Simulation summary

La4Y2O9 (C2/m, monoclinic), +0.8% isotropic strain within the (001) plane / LDA / elastic strain energy 0.708 meV/atom / mean in-plane stress (negative in compression) 0.944 GPa
Ni6As2P (P-6) / LDA / density of electronic states g(E) within roughly 0.2 eV on either side of the Fermi level 0.661 states/eV per atom
HgZnS2 (P3m1, trigonal), +2% isotropic strain within the (11-20) plane / LDA / elastic strain energy 5.826 meV/atom / mean in-plane stress (negative in compression) 2.272 GPa
La2TaNbO8 (C2, monoclinic), -2.25% isotropic strain within the (100) plane / r²SCAN / atomic volume 13 Å3/atom